Calculated properties

With r2SCAN+rVV10, we obtain for a free-standing (100) slab of polar orthorhombic (Pca21) ZrO$_2$ with 6 cation layers (polar axis c, 1×2 cell, bare, doped with 2 Ga for Zr and 1 O vacancy per 51 Å² cell, dopants in the outermost cation layer) (remark: not checked against measurements; the doped film is only metastable; the k-mesh can miss a band edge) an ionisation energy I for the face near the dopant sites of 7.94 eV, an ionization potential on the side away from the dopants of 7.55 eV, an EA (surface nearest the dopants) of 3.96 eV, an electron affinity χ on the far side of the film of 3.57 eV and a computed VBM–CBM gap (counting any surface states) of 4.0 eV. Calculations on the transition state of the gas-phase protolysis Ir(cod)Cp + CH3OH → Ir(CH3O)(cod) + CpH (singlet path; cod: 1,5-cyclooctadiene) with ωB97X-D3(BJ) yield a magnitude of ν$_{imag}$ of 863 cm⁻¹ and a sum of Hirshfeld charges on the atoms of the first reactant of 0.05 e.